First-principles data

According to PBEsol ΔSCF on r²SCAN+rVV10 geometries, a surface Al atom (bonded to 5 O; 1.4 Å below the adsorbate-free surface's top heavy atom) beside intact adsorbed SnF4 on hydroxylated α-Al$_{2}$O$_{3}$(0001) (15.3 bridging OH/nm²) (adsorbed at an areal density of 0.73/nm²) (remark: its lab check passed, but had no case like this; its calibration, in a metal, may not carry over; at best metastable, as a reacted form is lower; a bond of the surface opens) has a BE(Al 2p3/2) relative to E$_{vac}$ of the surface prior to adsorption (single-line experimental calibration) of 77.74 eV.